First-principles data

crystal, symmetry, case, lab value, theory, calculated minimum direct band gap [eV]
zinc-blende AlAs, F-43m, "(110) surface, 10.1 Å film", "bulk AlAs (zincblende, F-43m): smallest direct gap = 3.02 eV (300 K)", HSE, 1.939